Computed values

With DFT (r2SCAN), we obtain for TlTi2F7 (I4/mmm, no. 139) a magnetic moment per atom of 0.00 μ_B/atom.
Calculations on K4Al3Si3O12Br (P-43n) with DFT (r2SCAN) yield a magnetic moment per atom of 0.00 μ_B/atom.